Computed values

formula  symmetry  functional  shear modulus [GPa]  Young's modulus [GPa]  Poisson ratio  density [g/cm³]  hydrostatic bulk modulus [GPa]  universal anisotropy index
La4Ge2Te  I-42d  r2SCAN  27.1  68.2  0.26  6.44  47.2  0.19
NbSeO5  P1  r2SCAN+rVV10  31.4  76.3  0.22  4.40  38.6  3.2
Ba2Au3GaSb4  P-4m2  r2SCAN+rVV10  20.5  55.6  0.36  8.86  66.0  0.87
lithium hexafluoromanganate(IV)  P-3m1  r2SCAN+U  34.6  85.6  0.24  3.36  54.6  0.14